{"compound": "a-InGaZnO (In:Ga:Zn = 1:4:1)", "system": "Ga atom (bonded to 5 O; 3.66 Å from the defect) at an O vacancy holding one H (charge -1; as H on metal; the missing O was bonded to 3 Ga and 1 Zn; nearest metals Ga at 1.5 Å, Ga at 1.8 Å, Zn at 2.2 Å, Ga at 2.4 Å and Zn at 3.4 Å)", "method": "DFT-r2SCAN", "remark": "not checked against measurements; a learned potential made the glass; it may ionize in a larger cell; metals trap two of the electrons, and in HSE06 such forms are almost never as stable as charge +1; without the cell's charged background, about 0.2 eV higher per unit of positive charge; with the core hole its sign may differ", "initial-state Ga 1s binding-energy shift (relative to its element's mean in the defect-free film) [eV]": -0.35, "initial-state Ga 1s binding-energy shift (relative to the same atom without the defect) [eV]": -0.09}
{"compound": "a-InGaZnO (In:Ga:Zn = 2:1:3)", "system": "H atom (neighbours Zn at 1.74 Å (which has 4 O), In at 1.82 Å (5 O); nearest O at 2.49 and 2.52 Å) at interstitial H (charge -1; as H on metal; nearest metals Zn at 1.7 Å, In at 1.8 Å, Zn at 2.7 Å, Zn at 2.8 Å and Zn at 3.0 Å)", "method": "LAK on r2SCAN geometries", "remark": "such values missed their lab check, which had only other elements; a learned potential made the glass; usually not the lowest form at this charge; includes a lasting rearrangement of the glass", "quadrupole coupling C_Q of ²H [MHz]": 0.078, "field-gradient asymmetry η": 0.01}